DFT results

transition-state theory on rev-vdW-DF2//r²SCAN+rVV10 predicts that the reaction [C5H7O2]* + Mo(PhEt)2 → [C5H7O2]Mo(PhEt)* + PhEt (Mo(PhEt)2 = bis(ethylbenzene)molybdenum) at a full inhibitor layer of acetylacetone (enol) (bound by Hacac + NH2* → C5H7O2* + NH3; 3.4 per nm²) on amorphous Si3N4 with 4.3 NH2 and 4.3 NH per nm² (1.16 nm² cell, gas at 10 Pa) (remark: not checked against measurements; from a constrained structure, not a true saddle; its edge-sharing tetrahedra may be unusually reactive; one patch of a glass that a learned potential made; the products lie above the transition state; the slab has a lower form; with estimated vibrations) has an Arrhenius activation energy of the reaction from the adsorbed state at 250 °C of 1.84 eV, a log10 of the rate constant from the adsorbed state in s⁻¹ at 250 °C of -6.2 and a log10 γ (γ = reaction probability per collision) at 250 °C of -18.6.
rev-vdW-DF2//r²SCAN+rVV10 predicts that the etch reaction YF3(s) + C2H6(g) → YF2(C2H5)(g) + HF(g) of YF₃(s) (Pnma) (remark: only r2SCAN+rVV10 has a lab check's verdict) has a ΔE_rxn per atom removed (overall reaction) of 6.76 eV.
scalar-relativistic r²SCAN gives a two-atom system of uncharged Cl and Mo in free space (lowest-lying state found, rV(r)/(Z_1Z_2) in atomic units) (remark: not checked against measurements) an interatomic screening function at 1.2 Å separation of 0.00558, an interatomic screening function at 1.3 Å separation of 0.00383, an interatomic screening function at 1.4 Å separation of 0.00257, an interatomic screening function at 1.5 Å separation of 0.00161, an interatomic screening function at 1.6 Å separation of 0.000877 and an interatomic screening function at 1.8 Å separation of -7.83e-05.
DFT-HSE06 predicts that an O atom (bonded to 3 Al at 1.75 to 1.97 Å; 2.1 Å from the defect's centre; 3.2 Å into the amorphous Al2O3 from the interface at the Ga face (0001) of GaN) at an O vacancy (charge +2; 3.6 Å into the amorphous Al2O3 from the interface at the Ga face (0001) of GaN) in a stack of Al2O3 on GaN(0001) (remark: one small model of the interface; the glass has partly ordered; includes a wider rearrangement of the stack) has an oxygen partial atomic charge (IAO scheme, ground state) of -0.89 e.
rev-vdW-DF2 on r²SCAN+rVV10 geometries predicts that single Hf atom on freestanding 1T-ZrS₂ monolayer with one S vacancy in the top S layer (remark: the same calculation in r2SCAN+rVV10 missed its lab check; a lower state that displaces an atom of the sheet isn't counted; a site away from the opening is lower) has a depth of the deepest binding site below the free-atom energy (positive if bound) of 5.71 eV and an energy change from an adatom on the pristine sheet to the most stable site of -0.10 eV.
B2GP-PLYP-D3(BJ)//ωB97X-D3(BJ) gives gaseous FeCpEt(CO)⁺ (doublet, cation of: carbonyl(cyclopentadienyl)(ethyl)iron) (remark: spin-contaminated) a change in electronic energy from doublet to quartet of 0.73 eV.
HSE06 on r²SCAN+rVV10 geometries predicts that N substituting for O at the 180° domain wall on (100) in ferroelectric orthorhombic (Pca2_1) HfO₂ (with the tetragonal pattern reversed and the polar layers in register, charge -1, defect at (0.25, 0.75, 0.25) of the non-polar parent's cell, 3-fold O site, one defect per 51 Å² of wall) (remark: not checked against measurements; uncorrected for its images' field, which can attract the wall) has a defect–domain-wall binding energy (positive = attractive) of 0.056 eV and an abs(ΔE) between the two domains of 0.003 eV.
HSE06-D3(BJ)//r²SCAN+rVV10 gives the reaction [C6H5N]H* + HfCp2Me2 → [C6H5N]Hf(C5H5)2Me* + CH4 (HfCp2Me2 = bis(cyclopentadienyl)dimethylhafnium) at a full inhibitor layer of aniline (bound by aniline + OH* → C6H6N* + H2O; 4.2 per nm²), less one molecule per cell, on a-HfO₂ slab with 6.7 surface OH per nm² (A = 1.19 nm² per cell) (remark: not checked against measurements; one patch of a glass that a learned potential made) an energy of the transition state with respect to the separated reactants of 1.00 eV, an energy barrier with respect to the adsorbed state of 1.85 eV, a ΔE_rxn (separated reactants → adsorbed products) of 0.06 eV and a ΔE_rxn (separated reactants → separated products) of -0.71 eV.